Calculated properties

Crystal	Symmetry	Case	Theory	Remark	Result
ordered NiGe₀.₅Si₀.₅	P2₁/m	ε_biax = +2% in the (001) plane	PBEsol	-	maximum first-shell Ni–neighbour separation r_max 2.820 angstrom; (001) out-of-plane strain -2.183 %
KNaNiF₄	Fmm2	-	PBE	-	maximum first-shell Ni–neighbour separation r_max 2.058 angstrom
PtNi3Si4	Pm	+2.4% biaxial strain in the (010) plane	PBE	-	maximum first-shell Ni–neighbour separation r_max 2.822 angstrom; (010) out-of-plane strain -3.016 %
CoPt₄Ni₃Si₈	Pm	uniaxial [001] strain of +1.6%	PBE	doubtful: the result may have an error that comes from the set-up or the analysis	maximum first-shell Ni–neighbour separation r_max 2.801 angstrom
Fe3Co2Ni2	Cm	+3% biaxial strain in the (010) plane	PBEsol	-	maximum first-shell Ni–neighbour separation r_max 2.856 angstrom; (010) out-of-plane strain -2.268 %
Ti₃NiSi₄	Pm	uniaxial [010] strain of +0.5%	LDA	-	maximum first-shell Ni–neighbour separation r_max 2.838 angstrom; mean strain normal to the load axis -0.265 %
Mn₂PtNi₅	Cmmm	uniaxial [100] strain of +1%	PBEsol	-	maximum first-shell Ni–neighbour separation r_max 2.626 angstrom; mean strain normal to the load axis -0.357 %
CoNi₄Si₁₀	Immm	ε_biax = -2% in the (100) plane	PBEsol	-	maximum first-shell Ni–neighbour separation r_max 2.327 angstrom; (100) out-of-plane strain 1.800 %
ordered NiGe₀.₁₂₅Si₀.₈₇₅	Pm	ε_biax = +3% in the (100) plane	r2SCAN	-	maximum first-shell Ni–neighbour separation r_max 2.917 angstrom; (100) out-of-plane strain -3.120 %
MnCoNi₂	Pmmm	uniaxial [100] strain of -1.6%	PBEsol	-	maximum first-shell Ni–neighbour separation r_max 2.519 angstrom; mean strain normal to the load axis 0.378 %
NiPS₃	C2/m	ε_biax = -0.5% in the (001) plane	PBE+D3(BJ)	-	maximum first-shell Ni–neighbour separation r_max 2.404 angstrom; (001) out-of-plane strain 0.200 %
Pt₃NiSi₄	Pm	ε_biax = +1% in the (001) plane	PBEsol	-	maximum first-shell Ni–neighbour separation r_max 2.838 angstrom; (001) out-of-plane strain -0.985 %
Ag₄CuNiSn₂	Pm	ε_biax = +2.4% in the (100) plane	PBE	-	maximum first-shell Ni–neighbour separation r_max 3.267 angstrom; (100) out-of-plane strain -2.958 %
PdNi3	Cmmm	-0.5% uniaxial strain along [001]	PBE	-	maximum first-shell Ni–neighbour separation r_max 2.607 angstrom; mean strain normal to the load axis 0.158 %
RuPdNi₂Ge₄	Pm	ε_biax = -1.5% in the (001) plane	PBEsol	-	maximum first-shell Ni–neighbour separation r_max 2.619 angstrom; (001) out-of-plane strain 1.672 %
Mn₂Ni₂N	Cmmm	under an applied pressure of 6 GPa	PBE	-	maximum first-shell Ni–neighbour separation r_max 1.914 angstrom; volume change -3.080 %
ordered Ni₂Ge₀.₇₅Si₀.₂₅	Imm2	under an applied pressure of 6 GPa	PBEsol	-	maximum first-shell Ni–neighbour separation r_max 2.624 angstrom; volume change -2.708 %
NiAl₂	C2/m	ε_biax = -0.75% in the (001) plane	PBEsol	-	maximum first-shell Ni–neighbour separation r_max 2.815 angstrom; (001) out-of-plane strain 0.664 %
Fe2Ru3Ni3	Pmmm	+1.2% uniaxial strain along [010]	PBEsol	-	maximum first-shell Ni–neighbour separation r_max 2.596 angstrom; mean strain normal to the load axis -0.428 %
Ni₃GeSi₂	Pmm2	ε_biax = +2% in the (001) plane	PBE	-	maximum first-shell Ni–neighbour separation r_max 2.758 angstrom; (001) out-of-plane strain -0.994 %
CoNiGeSi	P2₁/m	ε_biax = +1% in the (010) plane	PBEsol	-	maximum first-shell Ni–neighbour separation r_max 2.781 angstrom; (010) out-of-plane strain -1.632 %
IrPt₂NiSi₄	Pm	ε_biax = -3% in the (001) plane	PBEsol	-	maximum first-shell Ni–neighbour separation r_max 2.899 angstrom; (001) out-of-plane strain 2.902 %
Pt₂PdNiSi₄	Pm	uniaxial [001] strain of +1%	PBE	-	maximum first-shell Ni–neighbour separation r_max 2.893 angstrom; mean strain normal to the load axis -0.342 %
Ni3Ag3Sn2	Pmm2	+0.5% biaxial strain in the (010) plane	PBEsol	-	maximum first-shell Ni–neighbour separation r_max 3.000 angstrom; (010) out-of-plane strain -0.613 %
TiNiGe	Pnma	ε_biax = +1.2% in the (010) plane	PBEsol	-	maximum first-shell Ni–neighbour separation r_max 3.007 angstrom; (010) out-of-plane strain -1.212 %
ordered NiGe₀.₂₅Si₀.₇₅	Pm	uniaxial [001] strain of -0.75%	LDA	-	maximum first-shell Ni–neighbour separation r_max 2.717 angstrom; mean strain normal to the load axis 0.236 %
NiCu₃	Cmmm	-	r2SCAN	-	maximum first-shell Ni–neighbour separation r_max 2.881 angstrom
PdNiGe₂	Pmn2₁	uniaxial [001] strain of +3%	PBEsol	-	maximum first-shell Ni–neighbour separation r_max 2.953 angstrom; mean strain normal to the load axis -1.094 %
Fe2CoPdNi4	Pmmm	-1.5% uniaxial strain along [010]	PBEsol	-	maximum first-shell Ni–neighbour separation r_max 2.549 angstrom; mean strain normal to the load axis 0.535 %
Ni₃Cu₅	P2/m	ε_biax = +1.5% in the (010) plane	PBE	-	maximum first-shell Ni–neighbour separation r_max 2.595 angstrom; (010) out-of-plane strain -1.204 %
HfNiGe₂	Pmc2₁	ε_biax = +1.5% in the (001) plane	PBE	-	maximum first-shell Ni–neighbour separation r_max 2.554 angstrom; (001) out-of-plane strain -1.515 %
Ti₂PtNiSi₂	Pmn2₁	ε_biax = -0.75% in the (010) plane	PBEsol	-	maximum first-shell Ni–neighbour separation r_max 2.885 angstrom; (010) out-of-plane strain 0.663 %